First-principles data

compound, symmetry, case, method, "mean relative phonon linewidth at 500 K (BTE, r2SCAN+U) [%]"
MgMoO4, I4_132, temperature: 500, Boltzmann equation in r2SCAN+U, 6.05